DFT results

When the reaction SiH3* → SiH2* + H* (decomposition of an adsorbed fragment; the group's H moves to a surface Si atom that is three or more bonds from its site, and its Si atom bonds to a surface Si atom that is two bonds from its site) at the two atoms of one dimer (Si-SiH3 and Si-H) on otherwise adsorbate-free Si(001)-(2×1) (2.36 nm² cell) is calculated with r2SCAN+rVV10 (remark: a bare dimer is flat rather than buckled in some state), the d_H-Si (new bond, final state) is 1.49 Å and the Si-Si bond length of the newly formed bond in the product is 2.41 Å.